Task: estimate the PET-OMAD-S (machine-learned potential) result for NaSr2TlCl6 (R3, No. 146).
Answer: E_f -2.05 eV/atom

Task: estimate the DFT (PBEsol) result for Ac4Se3STe2 (Cm, No. 8) (+1% uniaxial strain along [010]).
Answer: lattice parameter a 17.94 angstrom, unit cell dimension b 5.015 angstrom, lattice parameter c 8.583 angstrom, density ρ 7.016 g/cm^3, average nearest-neighbour interatomic distance 3.069 angstrom and shortest S–X distance (X in the first shell) 2.934 angstrom

Q: What does DFT (LDA) give for Cs3Rb3H3BrCl2 (Cm, No. 8)?
A: The mean high-frequency relative permittivity is 2.750 and the static refractive index n(0) averaged over directions is 1.658.

Q: What does hybrid DFT (HSE06) give for AgCuAsO4 (I-4, No. 82) (+4.5% shear strain between [100] and [001])?
A: The magnetic moment per atom is 0.14 μB per atom.

Task: estimate the DFT (PBEsol) result for Ba5Sb2OS (P4/mmm).
Answer: Debye temperature (elastic) 209.3 K

Q: What does SCAN+rVV10 give for La4N3 (Pm-3m, No. 221) (on the lattice of Y4N3)?
A: The density of states N(E) averaged over approximately EF ± 0.2 eV is 0.348 states/eV per atom.

Q: What does hybrid DFT (HSE06) give for MnNi3Ga2 (P-3m1, No. 164) (remark: doubtful)?
A: The average volume per atom is 12.4 Å³ per atom.

Task: estimate the DFT (PBEsol) result for FrTlI2 (R-3m, No. 166).
Answer: Γ-point frequency of the computational cell's topmost phonon branch 67.69 cm⁻¹

Task: estimate the PET-MAD-S 1.6 (machine-learned potential) result for TaRhSn (F-43m, No. 216) (+1.5% biaxial strain in the (001) plane).
Answer: total energy per atom referenced to zero strain 7.172 meV/atom and average in-plane stress (tensile positive) 3.940 GPa

Q: What does DFT (r2SCAN) give for WTi4 (C2/m, No. 12)?
A: The density ρ is 7.439 g/cm^3, the average nearest-neighbour interatomic distance is 2.653 angstrom, the lattice parameter a is 13.31 angstrom, the unit cell dimension b is 4.516 angstrom, the lattice parameter c is 2.842 angstrom and the angle β between the conventional lattice vectors a and c is 101.2 °.

Task: estimate the DFT (r2SCAN) result for CdLuNO (Pmma, No. 51) (on the lattice of MgLuNO) (remark: doubtful).
Answer: static relative permittivity 12.4

Task: estimate the DFT (r2SCAN) result for NaAgCaPbCl6 (R3, No. 146).
Answer: conduction-band effective mass 1.27 mₑ

Task: estimate the hybrid DFT (HSE06) result for Cu4S3O (I-42m, No. 121) (at 7.5 GPa).
Answer: density of states N(E) averaged over approximately EF ± 0.2 eV 0.318 states/eV per atom

Q: What does EAM (force field) give for Ag2Al (Cmmm, No. 65) (remark: doubtful: it relaxed to a cell whose proportions differ from the given one's by over 8%; without LO-TO splitting)?
A: The highest-frequency Γ mode without LO–TO splitting is 244 cm⁻¹.

Q: What does r2SCAN+SOC give for Ir2RhCu (P4mm, No. 99)?
A: The density of states N(E) averaged over approximately EF ± 0.2 eV is 0.726 states/eV per atom.

Task: estimate the DFT (PBEsol) result for In2Ga5N7 (I-4m2, No. 119).
Answer: calculated direct band gap 0.729 eV

Q: What does DFT (PBEsol) give for YPdAu4 (F-43m)?
A: The average volume per atom is 18.6 Å³ per atom.

Q: What does DFT (PBEsol) give for SrRhNi (Imma, No. 74)?
A: The average volume per atom is 17.2 Å³ per atom.

Task: estimate the PET-OMat-S (machine-learned potential) result for WRuCoNi (Pmmm, No. 47) (+2% biaxial strain in the (001) plane).
Answer: average volume per atom 13.0 Å³ per atom

Task: estimate the SevenNet-l3i5 (machine-learned potential) result for ZnHfO3 (R3c, No. 161).
Answer: E_f -2.64 eV/atom

Q: What does DFT (r2SCAN) give for Cs3K2AuSb2 (R-3m, No. 166) (+2.4% biaxial strain in the (0001) plane)?
A: The average volume per atom is 43.2 Å³ per atom.

Q: What does hybrid DFT (HSE06) give for PbSi3CGe3 (Amm2, No. 38) (on the lattice of SnSi3CGe3)?
A: The lowest ω_opt(Γ) (< 0 if imaginary) is 53.24 cm⁻¹.

Task: estimate the TM result for Hf4AlN2Te (P-6m2).
Answer: average volume per atom 16.0 Å³ per atom

Q: What does SevenNet-0 (machine-learned potential) give for RbKO (F-43m, No. 216)?
A: The vL (polycrystal) is 3.360 km/s, the S-wave velocity of the polycrystalline material is 1.516 km/s and the Debye temperature (elastic) is 175.3 K.